Cd2RbCsF6 [Fm-3m], +2% uniaxial deformation along [111], cell otherwise fixed by PBE (remark: doubtful) => hole effective mass mh* harmonically averaged over directions 1.039 mₑ
InSe, sheet, +1.2% biaxial strain in its plane by rSCAN (remark: doubtful) => hole effective mass mh* harmonically averaged over directions 3.055 mₑ
ZrHfP2Br2, isolated sheet by PBEsol (remark: doubtful) => hole effective mass mh* harmonically averaged over directions 0.714 mₑ
Ge3Si3N8 [Pm], under uniaxial strain of +0.5% in the [001] direction by PBEsol => hole effective mass mh* harmonically averaged over directions 1.209 mₑ, E(ε) − E(0) 0.161 meV/atom, uniaxial stress (tension positive) 1.208 GPa